Within LAK, Ir$_3$Ge$_7$ (Im$\bar{3}$m, no. 229) (+1% strain applied along the [001] axis) is found to have a mean density of states in a window of roughly ±0.4 eV centred on E$_F$ of 0.134 states/eV per atom. Within DFT (PBE), Zr$_5$HfN$_6$ (C2/m, no. 12) (+0.5% strain applied along the [001] axis) is found to have a mean density of states in a window of roughly ±0.4 eV centred on E$_F$ of 0.323 states/eV per atom, a total energy per atom referenced to zero strain of 0.304 meV per atom and an axial stress under uniaxial loading (tensile positive) of 1.888 GPa.